DFT results

Crystal, Symmetry, System, Theory, Remark, Result
alpha-LiAlO₂, R-3m, "Zn_Li defect, site fraction 1/16", LDA, -, substitution energy 5.95 eV
LiYS₂, R-3m, -, HSE06@PBE, -, calculated band gap 2.89 eV
nevskite (BiSe), -, "Bi_Se[0] defect (site 3 of 3), calculated in a cell of 36 atoms", PBE+D4, doubtful, net spin moment of the cell 0.000 μB; largest spin moment on one atom 0.000 μB
LiPd₂Cu, Fm-3m, -, revPBE, -, density of states within about 0.4 eV of the Fermi level 0.482 states/eV per atom